Simulation summary

Compound & System & Theory & Remark & Result \\
\hline
aqueous cleavage of the In-O bond of In(OH)2(H2O)-OSn(OH)3 (a cluster model of an oxide of In, Ga, Zn or Sn, such as IGZO or ITO) by F⁻ & pathway with the entering group first bound to the metal, at 1 M etchant with 3 more explicit waters & ωB97M-V/SMD//B3LYP-D4 & this method missed its lab check; the metal has fewer neighbors than in many solids, so may react far more easily than its film; the metal may hold too few waters; ωB97M-V's barriers on metals are below measured ones; forms with a further bridge, which can be much lower, were left out & effective activation Gibbs energy at 25 °C (maximum rise above the lowest preceding minimum, reactants included) 34.6 kJ mol⁻¹; common logarithm of the transition-state theory (TST) rate per bond per second in 1 molar etchant at 25 °C 6.7 \\
aqueous cleavage of the Ge-Ge bond of GeH2(GeH3)-GeH3 (a cluster model of germanium) by HF with acetic acid & direct mechanism with no adduct intermediate, 3 additional explicit waters, preformed etchant complex at 1 mol/L & ωB97M-V/SMD//B3LYP-D4 & this method missed its lab check; ωB97M-V's barriers for Ge and SiGe are far above those from measured etch rates & effective activation Gibbs energy at 25 °C (maximum rise above the lowest preceding minimum, reactants included) 156.1 kJ mol⁻¹; log₁₀(k$_{TST}$/s⁻¹) per bond (25 °C, [preassociated etchant] = 1 M) -14.5 \\